| formula | symmetry | system | method | remark | surface energy σ [J/m2] |
|---|---|---|---|---|---|
| Ru2GeSi | P21 | (001) surface, 9.7 Å film | LDA | doubtful: it includes the strain energy of another functional's geometry | 2.60 |
| ordered Mg0.2Cd0.8Se0.6Te0.4(11-20) surface | #160 | film thickness 8.8 Å | PBE | doubtful: it includes the strain energy of another functional's geometry | 0.22 |
| CrMnB8 (chromium manganese boride) | #12 | (100) facet, film thickness 5.4 Å | PBE | - | 3.82 |
| Ti2CoCu | P21/m | (010) surface, 7.5 Å film | PET-OMat-S (machine-learned potential) | - | 2.06 |